Simulation summary

Q: What does r2SCAN+rVV10 give for hydroxyl-terminated monoclinic-phase HfO₂(001) carrying 7.6 bridging OH groups per nm², after 5.7 OH groups per nm² were each replaced by one Cl (surface area of 1.05 nm² per cell)?
A: The Bader charge state (average net charge) of newly added Cl attached to 2 Hf is -0.68 e and the mean Cl-Hf bond length for added Cl bonded to 2 Hf is 2.600 Å.

Task: estimate the r2SCAN+rVV10 result for HCl/β-Si₃N₄(101̄0) (1.5 molecules nm⁻² adsorbed on the clean surface) (surface area of 1.32 nm² per cell) (remark: a rebuilt layer, which a real surface needn't reach).
Answer: Bader charge state (average net charge) of newly added Cl attached to 1 Si -0.79 e and mean Cl-Si bond length for added Cl bonded to 1 Si 2.041 Å

Task: estimate the r2SCAN+rVV10 result for initially bare Mo(110), after adsorbing 4.8 Cl per nm² (0.84 nm² cell).
Answer: Bader charge state (average net charge) of newly added Cl attached to 3 Mo -0.64 e and mean Cl-Mo bond length for added Cl bonded to 3 Mo 2.554 Å

Q: What does r2SCAN+rVV10 give for initially bare ZrO₂(1̄11) (monoclinic phase), 6.8 O/nm² exchanged, 2 Cl in for every O out (surface area of 1.33 nm² per cell) (remark: a rebuilt layer, which a real surface needn't reach)?
A: The Bader charge state (average net charge) of newly added Cl attached to 2 Zr is -0.66 e and the mean Cl-Zr bond length for added Cl bonded to 2 Zr is 2.593 Å.

Task: estimate the r2SCAN+rVV10 result for amorphous InGaZnO₄ with 12.0 S-for-O substitutions per nm² on its originally clean surface (surface area of 1.16 nm² per cell) (remark: a rebuilt layer, which a real surface needn't reach; one patch of a glass that a learned potential made; the slab may be too thin).
Answer: mean Bader charge (added S bonded to 1 Ga, 1 In and 2 Zn, with at least one of those over 0.6 Å above it) -0.98 e, mean S-Ga bond length (added S bonded to 1 Ga, 1 In and 2 Zn, with at least one of those over 0.6 Å above it) 2.379 Å, mean S-In bond length (added S bonded to 1 Ga, 1 In and 2 Zn, with at least one of those over 0.6 Å above it) 2.746 Å and mean S-Zn bond length (added S bonded to 1 Ga, 1 In and 2 Zn, with at least one of those over 0.6 Å above it) 2.345 Å

Q: What does r2SCAN+rVV10 give for the Cl-capped Si(100)-(2×1) dimer surface, one Cl per dimer atom, after F substitution of 6.8 Cl per square nanometre (surface area of 1.18 nm² per cell)?
A: The Bader charge state (average net charge) of newly added F attached to 1 Si is -0.87 e and the mean F-Si bond length for added F bonded to 1 Si is 1.601 Å.

Task: estimate the r2SCAN+rVV10 result for the originally adsorbate-free (111) facet of bixbyite Y₂O₃ after an uptake of 9.3 HF per nm² (surface area of 1.94 nm² per cell) (remark: a rebuilt layer, which a real surface needn't reach).
Answer: Bader charge state (average net charge) of newly added F attached to 3 Y -0.84 e and mean F-Y bond length for added F bonded to 3 Y 2.370 Å

Task: estimate the r2SCAN+rVV10 result for the originally adsorbate-free (111) facet of bixbyite In₂O₃ after an uptake of 3.4 HCl per nm² (surface area of 1.78 nm² per cell).
Answer: Bader charge state (average net charge) of newly added Cl attached to 2 In -0.66 e and mean Cl-In bond length for added Cl bonded to 2 In 2.665 Å

Task: estimate the r2SCAN+rVV10 result for GaN(0001) (0.75 ML OH and 0.25 ML H₂O filling the Ga top sites) + 1.9 HCl adsorbed per nm² (surface area of 1.05 nm² per cell) (remark: a rebuilt layer, which a real surface needn't reach; the polar slab has an unscreened field; the starting surface has a lower form).
Answer: Bader charge state (average net charge) of newly added Cl attached to 1 Ga -0.62 e and mean Cl-Ga bond length for added Cl bonded to 1 Ga 2.175 Å

Task: estimate the r2SCAN+rVV10 result for the Cu(111) surface carrying 4.6 adsorbed chlorine atoms per nm², with no termination before adsorption (surface area of 0.66 nm² per cell).
Answer: average Bader charge of added Cl at an fcc hollow site, bonded to 3 Cu -0.53 e and average bond distance r(Cl–Cu) at the fcc adsorption site (added Cl coordinated by 3 Cu) 2.358 Å

Task: estimate the r2SCAN+rVV10 result for RuAl (110) surface, bare before adsorption, with 16.0 × 10¹⁴ Br atoms/cm² adsorbed (surface area of 1.00 nm² per cell) (remark: a rebuilt layer, which a real surface needn't reach; r2SCAN+rVV10's magnetism here may be an artefact).
Answer: Bader charge state (average net charge) of newly added Br attached to 1 Al -0.76 e and mean Br-Al bond length for added Br bonded to 1 Al 2.264 Å

Q: What does r2SCAN+rVV10 give for Ir(111), with a quarter layer of O in fcc hollows (2×2), after adsorbing 7.9 Cl per nm² (1.02 nm² cell)?
A: The mean Bader charge (added Cl bonded to 3 Ir, in an hcp hollow) is -0.25 e and the mean Cl-Ir bond length (added Cl bonded to 3 Ir, in an hcp hollow) is 2.504 Å.

Task: estimate the r2SCAN+rVV10 result for hydroxylated α-quartz SiO₂(0001) with 9.7 geminal silanols per nm², after adsorption of 1.4 HCl per nm² (surface area of 1.44 nm² per cell).
Answer: Bader charge state (average net charge) of newly added Cl attached to 1 H -0.44 e and mean Cl-H bond length for added Cl bonded to 1 H 1.333 Å

Q: What does r2SCAN+rVV10 give for initially clean MgO(100) with 0.7 nm⁻² of O replaced, each by 2 Cl (surface area of 1.41 nm² per cell)?
A: The Bader charge state (average net charge) of newly added Cl attached to 2 Mg is -0.89 e and the mean Cl-Mg bond length for added Cl bonded to 2 Mg is 2.567 Å.

Q: What does r2SCAN+rVV10 give for a rearranged form of bare β-Ga2O3(010), after adsorbing 7.3 HCl per nm² (1.37 nm² cell) (remark: a rebuilt layer, which a real surface needn't reach)?
A: The Bader charge state (average net charge) of newly added Cl attached to 1 Ga is -0.60 e and the mean Cl-Ga bond length for added Cl bonded to 1 Ga is 2.175 Å.

Task: estimate the r2SCAN+rVV10 result for the Al(100) surface carrying 12.6 adsorbed chlorine atoms per nm², with no termination before adsorption (surface area of 1.27 nm² per cell) (remark: a rebuilt layer, which a real surface needn't reach).
Answer: Bader charge state (average net charge) of newly added Cl attached to 1 Al -0.82 e and mean Cl-Al bond length for added Cl bonded to 1 Al 2.100 Å

Task: estimate the r2SCAN+rVV10 result for w-ZnO(101̄0) (wurtzite) following HF adsorption on the clean surface to θ = 6.0 nm⁻² (surface area of 1.34 nm² per cell) (remark: a rebuilt layer, which a real surface needn't reach).
Answer: Bader charge state (average net charge) of newly added F attached to 1 Zn -0.78 e and mean F-Zn bond length for added F bonded to 1 Zn 1.913 Å

Task: estimate the r2SCAN+rVV10 result for initially bare W(110), after adsorbing 10.6 O per nm² (0.85 nm² cell).
Answer: Bader charge state (average net charge) of newly added O attached to 3 W -1.11 e and mean O-W bond length for added O bonded to 3 W 2.050 Å

Q: What does r2SCAN+rVV10 give for initially bare AlN(10-10), after adsorbing 6.5 HBr per nm² (0.93 nm² cell)?
A: The Bader charge state (average net charge) of newly added H attached to 1 N is 0.41 e and the mean H-N bond length for added H bonded to 1 N is 1.029 Å.

Task: estimate the r2SCAN+rVV10 result for initially bare diamond(100), with symmetric dimers (2×1), after adsorbing 23.7 F per nm² (1.01 nm² cell) (remark: a rebuilt layer, which a real surface needn't reach; r2SCAN+rVV10's magnetism here may be an artefact).
Answer: Bader charge state (average net charge) of newly added F attached to 1 C -0.65 e and mean F-C bond length for added F bonded to 1 C 1.346 Å

Task: estimate the r2SCAN+rVV10 result for Si0.5Ge0.5(100)-(2×1), with one H on each dimer atom, after adsorbing 3.3 HF per nm² (1.23 nm² cell) (remark: a rebuilt layer, which a real surface needn't reach; one random arrangement of the alloy).
Answer: Bader charge state (average net charge) of newly added F attached to 1 Si -0.87 e and mean F-Si bond length for added F bonded to 1 Si 1.590 Å

Q: What does r2SCAN+rVV10 give for the Ru(0001) surface carrying 5.3 adsorbed fluorine atoms per nm², with no termination before adsorption (surface area of 0.76 nm² per cell)?
A: The average Bader charge of added F at an fcc hollow site, bonded to 3 Ru is -0.66 e and the average bond distance r(F–Ru) at the fcc adsorption site (added F coordinated by 3 Ru) is 2.242 Å.

Q: What does r2SCAN+rVV10 give for Ge(100)-p(2×2) + 1.6 F/nm², adsorbed on the bare buckled-dimer surface (surface area of 1.28 nm² per cell)?
A: The Bader charge state (average net charge) of newly added F attached to 1 Ge is -0.72 e and the mean F-Ge bond length for added F bonded to 1 Ge is 1.755 Å.

Q: What does r2SCAN+rVV10 give for 4H-SiC(0001), with one H on each top Si atom, after adsorbing 2.0 HCl per nm² (surface area of 0.98 nm² per cell) (remark: a rebuilt layer, which a real surface needn't reach; on the hexagonally stacked one of this polytype's two terraces)?
A: The Bader charge state (average net charge) of newly added H attached to 1 C is 0.00 e and the mean H-C bond length for added H bonded to 1 C is 1.082 Å.

Q: What does r2SCAN+rVV10 give for a single layer of MoS₂ in which 1.4 S per nm² have been exchanged for F (surface area of 1.40 nm² per cell)?
A: The Bader charge state (average net charge) of newly added F attached to 3 Mo is -0.72 e and the mean F-Mo bond length for added F bonded to 3 Mo is 2.289 Å.

Q: What does r2SCAN+rVV10 give for TiN (100) surface, bare before adsorption, with 2.8 × 10¹⁴ O atoms/cm² adsorbed (surface area of 0.71 nm² per cell) (remark: a rebuilt layer, which a real surface needn't reach)?
A: The Bader charge state (average net charge) of newly added O attached to 1 Ti is -0.91 e and the mean O-Ti bond length for added O bonded to 1 Ti is 1.624 Å.

Q: What does r2SCAN+rVV10 give for the Ag(100) surface carrying 12.0 adsorbed chlorine atoms per nm², with no termination before adsorption (surface area of 1.33 nm² per cell) (remark: a rebuilt layer, which a real surface needn't reach)?
A: The Bader charge state (average net charge) of newly added Cl attached to 4 Ag is -0.55 e and the mean Cl-Ag bond length for added Cl bonded to 4 Ag is 2.667 Å.

Task: estimate the r2SCAN+rVV10 result for hydroxylated rutile SnO2(110), with 4.7 terminal OH and 4.7 bridging OH per nm², after adsorbing 1.6 HF per nm² (1.29 nm² cell) (remark: sensitive to the slab's thickness).
Answer: Bader charge state (average net charge) of newly added H attached to 1 O 0.61 e and mean H-O bond length for added H bonded to 1 O 0.966 Å

Q: What does r2SCAN+rVV10 give for HF-modified α-Al₂O₃(0001) (5.1 molecules/nm² adsorbed on the bare surface) (surface area of 1.37 nm² per cell) (remark: a rebuilt layer, which a real surface needn't reach)?
A: The Bader charge state (average net charge) of newly added H attached to 1 O is 0.62 e and the mean H-O bond length for added H bonded to 1 O is 0.968 Å.

Q: What does r2SCAN+rVV10 give for pristine rutile TiO₂(110) after adsorption of 1.7 HF/nm² (surface area of 1.15 nm² per cell) (remark: a rebuilt layer, which a real surface needn't reach; sensitive to the slab's thickness)?
A: The Bader charge state (average net charge) of newly added H attached to 1 O is 0.64 e and the mean H-O bond length for added H bonded to 1 O is 0.977 Å.

Task: estimate the r2SCAN+rVV10 result for the Ni(100) surface carrying 8.3 adsorbed sulfur atoms per nm², with no termination before adsorption (surface area of 0.96 nm² per cell).
Answer: Bader charge state (average net charge) of newly added S attached to 4 Ni -0.47 e and mean S-Ni bond length for added S bonded to 4 Ni 2.180 Å